Simulation summary

cesium telluride Cs2Te (P42/mnm, #136), spin-paired calculation | DFT-PBE | theoretical energy band gap 1.23 eV [experiment: Cs2Te (Pnma): band gap = 3.3 eV]
strontium bismuth iron oxide Sr2BiFeO6 (Fm-3m, #225) | r²SCANh | theoretical energy band gap 1.37 eV
rubidium radium bromide RbRaBr3 (Pnma, #62) | hybrid DFT (HSE06) | theoretical energy band gap 5.03 eV
NiTeO4 (P-421m, #113) | r²SCAN+U | theoretical energy band gap 0.96 eV
strontium titanium fluoride SrTiF6 (Fm-3m, #225) | r²SCAN0 | theoretical energy band gap 8.52 eV
Mn3VO3F3 (R3, #146) | r²SCAN+rVV10 | theoretical energy band gap 0.86 eV
potassium nickel oxide KNiO2 (C2/m, #12) | r²SCAN+U | theoretical energy band gap 1.99 eV
La4Cu2O4S3 (I4/mmm, #139) | hybrid DFT (HSE06) | theoretical energy band gap 3.06 eV
InSeI (R3m, #160) | hybrid DFT (HSE06) | theoretical energy band gap 1.07 eV
H3AsO4 (P1, #1), spin-paired calculation | r²SCAN+rVV10 | theoretical energy band gap 4.21 eV
lithium sulfide Li2S (P63/mmc, #194) | DFT (r2SCAN) | theoretical energy band gap 4.34 eV
Li2Tl2GeTe4 (Fmm2) | hybrid DFT (HSE06) | theoretical energy band gap 0.98 eV
sodium bismuth antimonide Na2BiSb (P212121, #19) | hybrid DFT (HSE06) | theoretical energy band gap 0.55 eV
NeSrTa2O6 (P4/mmm) | hybrid DFT (HSE06) | theoretical energy band gap 3.51 eV
rock-salt SrSe (Fm-3m, #225) | HSEsol | theoretical energy band gap 2.93 eV [experiment: band gap = 3.81 eV (NaCl structure, 2 K, indirect, X-Gamma)]
ordered Hf0.5Zr0.5I3 (P-62m, #189) | hybrid DFT (HSE06) | theoretical energy band gap 0.52 eV
Ba2TiGeO6 (Fm-3m, #225) | DFT (r2SCAN) | theoretical energy band gap 3.02 eV
intermetallic Co3Ga (Pm-3m, #221) | DFT (r2SCAN) | theoretical energy band gap 0.00 eV
scandium nickel phosphide ScNiP (F-43m, #216) | hybrid DFT (HSE06) | theoretical energy band gap 0.89 eV
lead thorium oxide Pb2Th5O12 (I4/mmm, #139) | DD-r²SCANH with spin-orbit coupling | theoretical energy band gap 4.09 eV
Li4Ba3As4 (Immm) | HSEsol | theoretical energy band gap 0.44 eV
thorium tantalum nitride ThTa7N2 (P4/mmm, #123) | DFT (r2SCAN) | theoretical energy band gap 0.00 eV
FeOCl-type TiNBr | HSE06+D3 | theoretical energy band gap 1.59 eV
calcium yttrium hydride Ca2YH7 (P-3m1, #164) | r²SCANh | theoretical energy band gap 0.00 eV
KLi2(OH)3 (Ama2, #40) | hybrid DFT (HSE06) | theoretical energy band gap 6.68 eV
cesium thallium zinc fluoride Cs2Tl3Zn2F9 (I4/mmm, #139) | an optimally tuned hybrid with spin-orbit coupling | theoretical energy band gap 6.78 eV
magnesium titanium molybdenum oxide MgTiMo2O6 (Imm2, #44) | hybrid DFT (HSE06) | theoretical energy band gap 1.63 eV
potassium sodium antimonide K2NaSb (P42/mmc, #131) | hybrid DFT (HSE06) | theoretical energy band gap 1.22 eV
niobium iridium silicide NbIrSi (F-43m, #216) | DFT-PBE | theoretical energy band gap 0.47 eV
Fe(OH)Cl2·H2O (P21, #4) | r²SCAN+rVV10 | theoretical energy band gap 1.61 eV
potassium nickel fluoride K3Ni2F8 (Pmma, #51) | hybrid DFT (HSE06) | theoretical energy band gap 2.58 eV
manganese indium bromide MnInBr3 (Pnma, #62) | r²SCAN+U | theoretical energy band gap 2.31 eV